Calculations on vacancy-assisted Co migration in Ti2AlN (P63/mmc, hexagonal) (Al-site substitutional–vacancy pair, vacancy also on the Al site) with RPBE on r²SCAN geometries (remark: the same calculation in r2SCAN missed its lab check; diffusion in real samples may be far faster) yield a diffusion activation energy at the equilibrium vacancy concentration, bulk Al reference of 3.74 eV.
Calculations on vacancy-assisted Na migration in nickel monoaluminide (Pm-3m, cubic) (Ni sublattice, paired with V_Ni, rich limits at the elemental references or the onset of spontaneous vacancy formation, other compounds not considered) with r²SCAN (remark: this method missed its lab check; an upper bound; diffusion in real samples may be far faster) yield an activation energy of diffusion with equilibrium vacancies, Ni-rich of 3.83 eV and an activation energy of diffusion with equilibrium vacancies, Al-rich of 2.78 eV.
Calculations on vacancy-assisted Co migration in tantalum disilicide (P6222, hexagonal) (Si sublattice, paired with V_Si, rich limits at the elemental references or the onset of spontaneous vacancy formation, other compounds not considered) with PBEsol on r²SCAN geometries (remark: the same calculation in r2SCAN missed its lab check; diffusion in real samples may be far faster) yield an activation energy of diffusion with equilibrium vacancies, Ta-rich of 2.46 eV and an activation energy of diffusion with equilibrium vacancies, Si-rich of 3.33 eV.
With optB86b-vdW on r²SCAN geometries, we obtain for vacancy-assisted Si migration in titanium carbide (Fm-3m, cubic) (C sublattice, paired with V_C, rich limits at the elemental references or the onset of spontaneous vacancy formation, other compounds not considered) (remark: the same calculation in r2SCAN missed its lab check; diffusion in real samples may be far faster) an activation energy of diffusion with equilibrium vacancies, Ti-rich of 2.16 eV and an activation energy of diffusion with equilibrium vacancies, C-rich of 3.02 eV.
Calculations on vacancy-assisted Ni migration in scandium trialuminide (Pm-3m, cubic) (Al sublattice, paired with V_Al, rich limits at the elemental references or the onset of spontaneous vacancy formation, other compounds not considered) with PBEsol on r²SCAN geometries (remark: the same calculation in r2SCAN missed its lab check; diffusion in real samples may be far faster) yield an activation energy of diffusion with equilibrium vacancies, Al-rich of 2.92 eV and an activation energy of diffusion with equilibrium vacancies, Sc-rich of 2.29 eV.
With RPBE on r²SCAN geometries, we obtain for Zr migration by the vacancy mechanism in TiAl3 (I4/mmm) (on Al's site, paired with a vacancy of Al, rich limits set by the pure elements or spontaneous vacancies, ignoring other compounds) (remark: the same calculation in r2SCAN missed its lab check; an upper bound; diffusion in real samples may be far faster) an activation energy of diffusion with equilibrium vacancies, Ti-rich of 2.70 eV and an activation energy of diffusion with equilibrium vacancies, Al-rich of 3.22 eV.
Calculations on vacancy-assisted Fe migration in titanium nitride (Fm-3m, cubic) (N sublattice, paired with V_N, rich limits at the elemental references or the onset of spontaneous vacancy formation, other compounds not considered) with PBEsol on r²SCAN geometries (remark: the same calculation in r2SCAN missed its lab check; diffusion in real samples may be far faster) yield an activation energy of diffusion with equilibrium vacancies, Ti-rich of 2.33 eV and an activation energy of diffusion with equilibrium vacancies, N-rich of 4.86 eV.
Calculations on vacancy-assisted Li migration in copper (Fm-3m, cubic) (Cu-site substitutional–vacancy pair, vacancy also on the Cu site) with r²SCAN (remark: this method missed its lab check on differences between solutes) yield an E_a for diffusion, equilibrium c_v of 1.89 eV and an activation energy of diffusion at a fixed vacancy concentration of 0.73 eV.
With r²SCAN, we obtain for vacancy-assisted Mo migration in zirconium (P63/mmc, hexagonal) (Zr-site substitutional–vacancy pair, vacancy also on the Zr site) (remark: this method missed its lab check on differences between solutes; a lower path may be missing) an E_a for diffusion, equilibrium c_v of 2.77 eV and an activation energy of diffusion at a fixed vacancy concentration of 0.48 eV.
With r²SCAN, we obtain for vacancy-assisted W migration in Nb4N3 (I4/mmm, tetragonal) (Nb sublattice, paired with V_Nb, rich limits at the elemental references or the onset of spontaneous vacancy formation, other compounds not considered) (remark: this method missed its lab check; diffusion in real samples may be far faster) an activation energy of diffusion with equilibrium vacancies, Nb-rich of 5.28 eV and an activation energy of diffusion with equilibrium vacancies, N-rich of 3.66 eV.
Calculations on vacancy-assisted Cu migration in zirconium nitride (Fm-3m, cubic) (Zr sublattice, paired with V_Zr, rich limits at the elemental references or the onset of spontaneous vacancy formation, other compounds not considered) with optB86b-vdW on r²SCAN geometries (remark: the same calculation in r2SCAN missed its lab check; diffusion in real samples may be far faster) yield an activation energy of diffusion with equilibrium vacancies, Zr-rich of 5.71 eV and an activation energy of diffusion with equilibrium vacancies, N-rich of 2.89 eV.
Calculations on vacancy-assisted Fe migration in molybdenum (Im-3m, cubic) (Mo-site substitutional–vacancy pair, vacancy also on the Mo site) with RPBE on r²SCAN geometries (remark: the same calculation in r2SCAN missed its lab check on differences between solutes) yield an E_a for diffusion, equilibrium c_v of 3.81 eV and an activation energy of diffusion at a fixed vacancy concentration of 1.02 eV.